Calculated properties

## one tungsten adatom on a 1×1 commensurate palladium overlayer two atomic layers thick on Ru(0001)
DFT-PBEsol results
remark: the same calculation in r2SCAN+rVV10 missed its lab check on metal adatoms; the added element's arrangement is assumed
adatom adsorption energy E_ads (gas-phase atom as zero, negative if bound): -5.613 eV

## isolated Ag adatom on W(110) under 3% biaxial tensile strain
r2SCAN+rVV10 results
remark: this method missed its lab check on metal adatoms
adatom adsorption energy E_ads (gas-phase atom as zero, negative if bound): -3.210 eV